Computed values

* InAl₂N₃ (P2₁, monoclinic), Sn_In, 1/4 substitution: PBEsol+D3(BJ) (remark: doubtful) total spin moment per cell 0.090 μB, maximum atom-resolved spin moment 0.011 μB
* K2As2SnS6 (P-3), neutral K vacancy, 33-atom cell: TPSS (remark: doubtful: the moment doesn't fit the electron count, so bands are partly filled on this k-mesh) total spin moment per cell 0.834 μB, maximum atom-resolved spin moment 0.038 μB
* Al₂TaNbN₄O₂ (P1, triclinic), C_N (site 2 of 4), 25% C doping: DFT (PBE) total spin moment per cell 1 μB, maximum atom-resolved spin moment 0.397 μB
* TiSnS₄ (P3m1, trigonal), Sb_Sn, 1/4 substitution: r2SCAN+rVV10 (remark: doubtful: the moment doesn't fit the electron count, so bands are partly filled on this k-mesh) total spin moment per cell 0.777 μB, maximum atom-resolved spin moment 0.103 μB
* arsenopyrite iron arsenide sulfide, Sn_As, 25% Sn doping: DFT (PBEsol) (remark: doubtful) total spin moment per cell 0.296 μB, maximum atom-resolved spin moment 0.101 μB
* strontium lanthanum gallate (I4mm, tetragonal), Zn_Ga, 1/5 substitution: DFT (PBEsol) total spin moment per cell 0.972 μB, maximum atom-resolved spin moment 0.144 μB
* Al₄P₃Sb (Amm2, orthorhombic), Va_P[0] (site 1 of 2), 32-site supercell: LAK (remark: doubtful) total spin moment per cell 0.905 μB
* Ge₅SiN₈ (Pm, monoclinic), In_Ge (site 3 of 5), 10% In doping: r2SCAN meta-GGA total spin moment per cell 1 μB, maximum atom-resolved spin moment 0.397 μB
* WZ aluminium arsenide, Se_As, 1/18 substitution: DFT-LDA (remark: doubtful) total spin moment per cell 0.001 μB, maximum atom-resolved spin moment 0.000 μB
* aluminium nitride, Mg_Al, 1/18 substitution: DFT (PBEsol) total spin moment per cell 0.924 μB, maximum atom-resolved spin moment 0.136 μB
* HfZrGe₂O₈ (I-4, tetragonal), P_O (site 1 of 2), 1/16 substitution: revTPSS total spin moment per cell 1 μB, maximum atom-resolved spin moment 0.123 μB
* 2H-tungsten(IV) selenide (P6₃/mmc, hexagonal), Br_Se, 1/16 substitution: PBE+D3(BJ) (remark: doubtful) total spin moment per cell 0.173 μB, maximum atom-resolved spin moment 0.037 μB
* Sc₂Ti₂O₇ (C2/m, monoclinic), Mg_Sc, 25% Mg doping: PBE+U total spin moment per cell 1 μB, maximum atom-resolved spin moment 0.135 μB
* MgZnSiO₄ (Imma, orthorhombic), Va_Si[0], 28-site supercell: PBE+D3 total spin moment per cell 4 μB, maximum atom-resolved spin moment 0.769 μB
* Na3Li3Cl4I2 (P2/m), neutral Cl vacancy (site 2 of 2), 24-atom cell: r2SCAN+rVV10 total spin moment per cell 1 μB, maximum atom-resolved spin moment 0.022 μB
* spinel ZnGa2O4 (Fd-3m), neutral Ga vacancy, 28-atom cell: SCAN total spin moment per cell 3 μB, maximum atom-resolved spin moment 0.407 μB
* FePI (Pmn2₁, orthorhombic), Va_P[0], 24-site supercell: r2SCAN meta-GGA total spin moment per cell 5 μB, maximum atom-resolved spin moment 2.112 μB
* Zr3TiO8 (I-42m), neutral H interstitial, 24-atom cell: LAK total spin moment per cell 1 μB, maximum atom-resolved spin moment 0.639 μB
* B2S2Te (I41md), Sb substituting for S, 1 in 12: DFT-LDA (remark: doubtful) total spin moment per cell 0.138 μB, maximum atom-resolved spin moment 0.035 μB
* MgZn₂S₃ (R3m, rhombohedral), In_Zn (site 3 of 4), 1/16 substitution: r2SCAN meta-GGA (remark: doubtful: the moment doesn't fit the electron count, so bands are partly filled on this k-mesh) total spin moment per cell 0.778 μB, maximum atom-resolved spin moment 0.161 μB
* HgZn₃S₂Se₂ (Amm2, orthorhombic), Sb_S (next to 4 Zn), 12.5% Sb doping: mBJ total spin moment per cell 1 μB, maximum atom-resolved spin moment 0.259 μB
* 3C-SiC (F-43m), neutral C vacancy, 54-atom cell: PBE+D2 (remark: doubtful) total spin moment per cell 0.004 μB
* PbCdBr₄ (P2/m, monoclinic), Va_Cd[0], 24-site supercell: DFT-LDA (remark: doubtful: the moment doesn't fit the electron count, so bands are partly filled on this k-mesh) total spin moment per cell 1.11 μB, maximum atom-resolved spin moment 0.087 μB
* Sn₃Si₃N₈ (P-6, hexagonal), In_Si, 1/6 substitution: r2SCAN meta-GGA (remark: doubtful) total spin moment per cell 1 μB